DFT results

crystal	space group	system	method	result
PbSi6C4Ge3	R3m	-	PBE	density of electronic states g(E) within roughly 0.4 eV on either side of the Fermi level 0.248 states/eV per atom
Al9CuAg2	No. 123	+2.4% equibiaxial strain in (001)	PBE	density of electronic states g(E) within roughly 0.4 eV on either side of the Fermi level 0.370 states/eV per atom; strain energy 7.400 meV/atom; average in-plane normal stress (+ tensile, − compressive) 3.239 GPa
ZnSb2P2I2	No. 160	-	rVV10	density of electronic states g(E) within roughly 0.4 eV on either side of the Fermi level 0.428 states/eV per atom
MoNbS3Se	No. 156	P = 1.5 GPa	PBE+D3(BJ)	density of electronic states g(E) within roughly 0.4 eV on either side of the Fermi level 0.362 states/eV per atom